DFT results

According to hybrid DFT (HSE06), MgP4O6Cl10 (P-1) has a calculated least direct gap of 5.49 eV and a calculated band gap with spin-orbit coupling of 5.48 eV.
According to r²SCAN+rVV10, monoclinic K3InCl6 (P21/c, No. 14) has an elastic constant (C46) of -1.8 GPa.
At the DFT (r2SCAN) level, Rh2IrPt (P4/mmm) shows a plasma frequency of 7.70 eV, a rms Fermi velocity of 5.55 ×10⁵ m/s, a resistivity times mean free path of 4.89 ×10⁻¹⁶ Ω m², a lowest plasma frequency of 6.68 eV, a highest plasma frequency of 8.17 eV and a resistivity times mean free path along best axis of 4.34 ×10⁻¹⁶ Ω m².
At the r²SCAN+rVV10 level, the 121Sb Mössbauer spectrum of BaCu2BiSb (P4/nmm) shows an isomer shift against InSb (Sb) of 1.55 mm/s, a quadrupole coupling (Sb) of -0.70 mm/s, a field gradient Vzz (Sb) of 1.60 ×10²¹ V/m² and a field gradient's asymmetry (Sb) of 0.00.
At the DFT (r2SCAN) level, Sr3Ag4Ge4 (Immm) shows a reflectance (450 nm) of 38 %, a reflectance (550 nm) of 40 %, a reflectance (633 nm) of 40 % and a reflectance (650 nm) of 40 %.
At the DFT (r2SCAN) level, tetragonal Sc5Co2Pd (I4/mcm, No. 140) shows a volume of 18.8 Å³ per atom.
At the r²SCAN+rVV10 level, rhombohedral TlTmSe2 (R-3m, No. 166) shows a shear modulus of 28.5 GPa, a Young's modulus of 71.3 GPa, a Poisson ratio of 0.25, a density of 7.97 g/cm³, a hydrostatic bulk modulus of 48.2 GPa and a universal anisotropy index of 0.77.
According to r²SCAN+rVV10 shifted to the HSE06 gap, monoclinic C8H7NS (P21, No. 4) has an onset of direct absorption at 1 per μm of 4.59 eV, a calculated onset above band gap of 0.10 eV, an onset of direct absorption at 10 per μm of 4.88 eV, a direct absorption at 589 nm of 0.00 per μm and an efficiency of an ideal solar cell 0.5 μm thick by direct absorption of 0.0 %.
According to DFT (r2SCAN), orthorhombic Y3Pt2Ga9 (Immm, No. 71) has a states at the Fermi level of 0.28 per eV per atom.
According to hybrid DFT (HSE06), trigonal Hg3ZrS2F6 (P-3m1, No. 164) has a calculated band gap of 4.85 eV.
At the DFT (r2SCAN) level, tetragonal CaMnPH (P4/nmm, No. 129) shows an electron mass (in the ab plane) of 1.5 m_e and an electron mass (along c) of 1.6 m_e.
At the r²SCAN+rVV10 level, Cs3Na2I5 (Immm) shows a distance to the next valence band of 0.00 eV.
At the DFT (r2SCAN) level, hexagonal Zr3Ni2IrAl3 (P-62m, No. 189) shows an absorption of a small sphere in water (400 to 700 nm) of 14 μm²/μm³ and an absorption of a small sphere in water (700 to 1350 nm) of 4.6 μm²/μm³.
At the DFT (r2SCAN) level, tetragonal La4Co2Pd (I-42d, No. 122) shows a width of hyperbolic range of 0.00 eV and a mean interband ε2 from 800 to 2500 nm of 47.
At the DFT (r2SCAN) level, Mg2PdZn2 (C2/c) shows a nearest neighbours (Pd–Zn) of 2.59 Å and a nearest neighbours (Mg–Zn) of 2.75 Å.
At the r²SCAN+rVV10 level, monoclinic C9H6O4 (P21/c, No. 14) shows a volume of 9.1 Å³ per atom.